DFT results

Q: What does HSE06-D3(BJ)//r2SCAN+rVV10 give for the reaction O-SiMe3* + GaMe3 → O-GaMe2* + SiMe4 (inhibitor's displacement; following O-H* + SiMe3(NMe2) → O-SiMe3* + HNMe2; the grafted Si is bonded to one O of the surface) on α-cristobalite SiO2(101) with 4.9 single Si-OH groups per nm² (surface cell area 1.63 nm²) (remark: not checked against measurements)?
A: The activation barrier relative to the adsorbed state is 2.71 eV, the transition-state energy relative to the separated reactants is 1.82 eV, the ΔE‡_rev (adsorbed products) is 2.25 eV and the effective energy barrier including the desorption step (largest climb from any state to any later state) is 2.71 eV.

Task: estimate the r2SCAN+rVV10 result for the reaction Si-H* + HfCp2Cl2 → Si-Cl* + HfH(C5H5)2Cl (HfCp2Cl2 = dichlorobis(cyclopentadienyl)hafnium) on Si(100)-(2×1):H with one H per dimer atom (1.18 nm² surface unit cell) (remark: this method missed its lab check on barriers).
Answer: activation energy from the adsorbed state 1.36 eV and transition-state energy relative to the separated reactants 0.81 eV

Q: What does HSE06-D3(BJ)//r2SCAN+rVV10 with a CCSD(T) cluster correction give for the reaction H(g) + Cl* → HCl(g) (abstraction by a radical) at a surface Si atom on Cl-covered Si(001)-(2×1) whose reaction site has one Ge atom directly underneath (surface cell area 2.36 nm²) (remark: r2SCAN+rVV10 missed its lab check on barriers)?
A: The activation barrier relative to the adsorbed state is 0.53 eV, the transition-state energy relative to the separated reactants is 0.51 eV, the ΔE‡_rev (adsorbed products) is 1.06 eV and the effective energy barrier including the desorption step (largest climb from any state to any later state) is 0.53 eV.